DFT results

L12 AuCu3, (001) in-plane biaxial strain of +1.6%, no out-of-plane cell relaxation; DFT (PBEsol) (remark: doubtful); average Fermi velocity: 8.218 10⁵ m/s
MnO (P42/mmc); DFT (PBEsol) (remark: not the ground state); average Fermi velocity: 2.530 10⁵ m/s; maximum site-projected spin moment: 2.697 μB [measured: MnO (Fm-3m): ordered moment 5 μB (for Mn, neutron diffraction)]
cubic Ca1 Cd1 Pt2 (Fm-3m, no. 225); DFT (PBEsol); average Fermi velocity: 6.570 10⁵ m/s
LaPb3 (Pm-3m); DFT (PBE) (remark: doubtful); average Fermi velocity: 5.144 10⁵ m/s
ZnAuAg2 (Pmm2); DFT (PBE) (remark: doubtful); average Fermi velocity: 10.38 10⁵ m/s
orthorhombic Al2 Sn1 Zr1 (Pmm2, no. 25); WC (remark: doubtful); average Fermi velocity: 4.819 10⁵ m/s
L12 Fe3Ni; DFT (PBE) (remark: doubtful); average Fermi velocity: 2.548 10⁵ m/s
hcp indium, initial structure: hcp; PW91 (remark: doubtful); average Fermi velocity: 13.46 10⁵ m/s
cubic Cu3 Pt1 (Pm-3m, no. 221); revTPSS (remark: doubtful); average Fermi velocity: 5.240 10⁵ m/s
hexagonal BiSe (bismuth monoselenide) (P63mc, no. 186); r²SCAN+D4 (remark: doubtful); average Fermi velocity: 4.484 10⁵ m/s
tetragonal Al1 Co1 Ir1 W1 (P4mm, no. 99), constrained to the TiIrCoAl lattice; DFT (PBEsol) (remark: doubtful); average Fermi velocity: 2.429 10⁵ m/s; c-axis Drude plasma frequency: 2.388 eV
trigonal Au1 In1 Se2 (P3m1, no. 156); DFT (PBEsol) (remark: doubtful); average Fermi velocity: 3.717 10⁵ m/s